Computed values

## bixbyite In2O3 [Ia-3], interstitial N, charge +2, spin 1/2, about C1 symmetry, nucleus: In with 5 O at 2.08 to 2.20 Å, 3.49 Å from the atom with the most spin
HSE06 hybrid DFT results
quadrupolar coupling constant C<sub>Q</sub> of ¹¹⁵In: 148 MHz
EFG asymmetry parameter η: 0.82
Voronoi atomic spin population ρ: 0.002 electrons
l = 1 component of the spin population in the atom's PAW sphere: 0.001 electrons
d-orbital spin population in the atom's PAW sphere: 0.001 electrons